Calculated properties

Formula & System & Functional & Remark & Lower limit of log10 of the uptake rate on Ru(0001) over that on SiOCH (250 °C) & Lower limit of log10 of the uptake rate on Ru(0001) over that on SiOCH (350 °C) & Upper limit of log10 of the uptake rate on Ru(0001) over that on SiOCH (250 °C) & Upper limit of log10 of the uptake rate on Ru(0001) over that on SiOCH (350 °C) \\
\hline
bare Ru(0001) versus methylated amorphous SiO2 (a model of SiOCH), with 2.8 Si-CH3 and 1.4 OH per nm² & initial uptake of tricarbonyl(2,3-dimethylbutadiene)ruthenium after the inhibitor trimethoxy(propyl)silane (100 Pa; a layer with a one-molecule gap in each cell wherever it stays), precursor at 10 Pa & transition-state theory on r2SCAN+rVV10 (no better than guessing on published processes) & this method missed its lab check on sticking probabilities; first steps on ideal surfaces, not a film's selectivity; one patch of a glass that a learned potential made; the limits are for a further step that takes 1 s or no time; the slab may have a lower form; this approach missed its lab check on selectivity; uptake on Ru(0001) is rough; uptake on SiOCH may be too low & 12.0 & 11.1 & 13.6 & 13.7 \\